Q: What does r2SCAN give for Ta_Al in alpha-Al₂O₃ (net spin moment: 1 μB for charge -3, 0 μB for charge -4, metastable defect configuration for charge -3) (remark: one charge is never the lowest (negative U); an unsure charge correction; such barriers missed their lab check, and real ones can be far lower)?
A: The classical thermal barrier for electron capture from the 1D configuration-coordinate model, starting charge state -3 is 0.03 eV and the Marcus barrier for electron capture in charge state -3 is 0.03 eV.

Q: What does HISS give for a nearest-neighbor Al_Hf–Al_Hf pair in monoclinic HfO₂ (net spin moment: 1 μB for charge -1, 0 μB for charge -2, metastable defect configuration for charge -1) (remark: one charge is never the lowest (negative U); such barriers missed their lab check, and real ones can be far lower)?
A: The classical thermal barrier for electron capture from the 1D configuration-coordinate model, starting charge state -1 is 1.81 eV and the Marcus barrier for electron capture in charge state -1 is 2.36 eV.

Task: estimate the r2SCAN result for Fe_La in hexagonal La₂O₃ [P3̄m1] (total magnetic moment 5 μB for q = 0 and 4 μB for q = -1) (remark: the carrier changes its orbital on the way; one vibration describes it poorly; from an extrapolated curve; such barriers missed their lab check, and real ones can be far lower).
Answer: classical thermal barrier for electron capture from the 1D configuration-coordinate model, starting charge state 0 0.03 eV

Task: estimate the HISS result for Sb on Ga's site in zinc-blende GaP [F-43m] (net spin 0 μB at charge 0 and 1 μB at charge -1) (remark: such barriers missed their lab check, and real ones can be far lower).
Answer: classical thermal barrier for electron capture from the 1D configuration-coordinate model, starting charge state 0 0.05 eV

Task: estimate the HSE06 result for a nearest-neighbor Al_Si–Hᵢ pair in 4H-SiC (k configuration on the Si sublattice, M(q = -1) = 1 μ_B, M(q = -2) = 0 μ_B) (remark: one charge is never the lowest (negative U); the pair isn't bound at some charges; from an extrapolated curve; such barriers missed their lab check, and real ones can be far lower).
Answer: hole capture barrier Eb (classical, CCD, initial charge state q = -2) 0.64 eV

Q: What does HSE06 give for Cr on Al's site in wurtzite AlN [P63mc] (net spin 3 μB at charge 0 and 4 μB at charge -1) (remark: such barriers missed their lab check, and real ones can be far lower)?
A: The classical thermal barrier for electron capture from the 1D configuration-coordinate model, starting charge state 0 is 0.48 eV, the Marcus barrier for electron capture in charge state 0 is 0.44 eV and the Marcus activation energy for hole capture by the defect in charge state -1 is 2.39 eV.

Task: estimate the HSE06 result for Au_Zr in monoclinic ZrO₂ (total magnetic moment 0 μB for q = -1 and 1 μB for q = -2) (remark: the host also self-traps holes; such barriers missed their lab check, and real ones can be far lower).
Answer: hole capture barrier Eb (classical, CCD, initial charge state q = -2) 0.94 eV and Marcus activation energy for hole capture by the defect in charge state -2 0.74 eV

Task: estimate the HSE06 result for a nearest-neighbor Mn_Ga–V_N pair in hexagonal GaN (total magnetic moment 4 μB for q = +3 and 3 μB for q = +2) (remark: from an extrapolated curve; such barriers missed their lab check, and real ones can be far lower).
Answer: classical thermal barrier for electron capture from the 1D configuration-coordinate model, starting charge state +3 2.05 eV

Q: What does HSE06 give for Re_Ti in rutile TiO₂ [P4₂/mnm] (net spin moment: 2 μB for charge +1, 3 μB for charge 0, metastable defect configuration for charge +1) (remark: the carrier changes its orbital on the way; depends on the cell's size; from an extrapolated curve; such barriers missed their lab check, and real ones can be far lower)?
A: The classical thermal barrier for electron capture from the 1D configuration-coordinate model, starting charge state +1 is 0.03 eV.

Q: What does HISS give for a nearest-neighbor V_In–Hᵢ pair in ZnGaInO₄ [P2/m] (ordered-cation cell, In site, coordination number 6 (O), d_avg = 2.19 Å, M = 1 μB (q = -1), M = 0 μB (q = -2)) (remark: from an extrapolated curve; such barriers missed their lab check, and real ones can be far lower)?
A: The hole capture barrier Eb (classical, CCD, initial charge state q = -2) is 0.08 eV.

Task: estimate the r2SCAN result for a nearest-neighbor V_Si–Hᵢ pair in beta-Si₃N₄ (net spin moment: 0 μB for charge -1, 1 μB for charge -2, metastable defect configuration for charge -2) (remark: one charge is never the lowest (negative U); one vibration describes it poorly; from an extrapolated curve; such barriers missed their lab check, and real ones can be far lower).
Answer: hole capture barrier Eb (classical, CCD, initial charge state q = -2) 0.01 eV and Marcus activation energy for hole capture by the defect in charge state -2 0.05 eV

Task: estimate the HSE06 result for a nearest-neighbor Bi_Si–Nᵢ pair in diamond cubic Si (total magnetic moment 1 μB for q = +1 and 0 μB for q = 0) (remark: from an extrapolated curve; such barriers missed their lab check, and real ones can be far lower).
Answer: hole capture barrier Eb (classical, CCD, initial charge state q = 0) 0.00 eV

Task: estimate the r2SCAN result for a nearest-neighbor Mo_In–V_In pair in c-In₂O₃ (In sites with 6 O ligands, mean bond length 2.19 Å, and 6 O ligands, mean bond length 2.19 Å, net spin moment 0 μB when the charge is +2 and 1 μB when it is +1, metastable geometry at charge +1) (remark: one charge is never the lowest (negative U); from an extrapolated curve; such barriers missed their lab check, and real ones can be far lower).
Answer: classical thermal barrier for electron capture from the 1D configuration-coordinate model, starting charge state +2 0.15 eV and Marcus barrier for electron capture in charge state +2 0.14 eV

Task: estimate the DD-r²SCAN result for Mg on Hf's site next to interstitial H in HfZrO4 [Pc] (net spin 0 μB at charge +1 and 1 μB at charge 0) (remark: one charge is never the lowest (negative U); one vibration describes it poorly; the host also self-traps holes; such barriers missed their lab check, and real ones can be far lower).
Answer: hole capture barrier Eb (classical, CCD, initial charge state q = 0) 0.47 eV

Task: estimate the r2SCAN result for Zn on Ga's site next to a vacancy of As in zinc-blende GaAs [F-43m] (net spin 0 μB at charge 0 and 1 μB at charge -1, in a metastable form at charge 0) (remark: one charge is never the lowest (negative U); such barriers missed their lab check, and real ones can be far lower).
Answer: classical thermal barrier for electron capture from the 1D configuration-coordinate model, starting charge state 0 0.06 eV and Marcus barrier for electron capture in charge state 0 0.04 eV

Q: What does DD-r²SCAN give for a nearest-neighbor S_O–V_Ga pair in beta-Ga₂O₃ [C2/m] (CN(Ga site) = 4 O at 1.84 Å on average, CN(O site) = 3 Ga at 1.87 Å on average, total moment 0 μ_B in the +3 charge state and 1 μ_B in the +2 charge state) (remark: it has rearranged away from the named sites; the same atoms are lower as another defect; one charge is never the lowest (negative U); one vibration describes it poorly; the host also self-traps holes; such barriers missed their lab check, and real ones can be far lower)?
A: The hole capture barrier Eb (classical, CCD, initial charge state q = +2) is 1.21 eV.